The band of the rock of AsH2 bonded to Si (one mode per cell) at the reacting site after the step AsH3(g) → AsH2* + H* (at the two atoms of one dimer (bare Si and bare Ge)) on bare silicon (001) surface with a 2×1 reconstruction (2.4 nm² cell) was studied in rev-vdW-DF2 (remark: not checked against measurements; the product may have lower forms), where its absolute IR intensity A per cell (E-field perpendicular to the surface) equals 2.0 km/mol.

Within rev-vdW-DF2, the band of the C-C stretch of CH bonded to two C (mixed with the bend of CH bonded to two C; the highest in wavenumber of 4 such; 2 modes per cell) at the reacting site after the step O-H* + SiPh(OMe)3 → O-SiPh(OMe)2* + MeOH on amorphous SiO₂ surface carrying 4.1 × 10¹⁴ OH/cm² (1.5 nm² cell) (remark: not checked against measurements; one small patch, and a learned potential made the glass; the product may have lower forms) is found to have an absolute IR intensity A per cell (E-field perpendicular to the surface) of 0.6 km/mol.